Computed values

Q: What does r2SCAN give for the (100) face of Ti3AlC4 (space group #221) (remark: on the TiAlC2 side of (100), O next to Ti, H to C)?
A: The energy of H2O's fragments side by side in r2SCAN is -1.12 eV.

Q: What does the study of a defect in HSE06 (with r²SCAN's lattice and size correction) give for a Cl-for-P substitution (Cl_P) in Be2Sn2AsP3 (space group #5)?
A: The defect's donor level by HSE06, below the conduction-band bottom is 1.07 eV, the defect's acceptor level by HSE06, above the valence-band top is 1.12 eV and the defect's deepest level by HSE06, from the nearer band edge is 0.40 eV.

Task: estimate the r2SCAN result for Y5UN6 (space group #12).
Answer: surface energy of the lowest termination of the easiest face 1.17 J/m² and work function of the lowest termination of the easiest face 2.10 eV

Task: estimate the r²SCAN+rVV10 result for CoCdIn2 (space group #136).
Answer: shear modulus 47 GPa and Young's modulus 117 GPa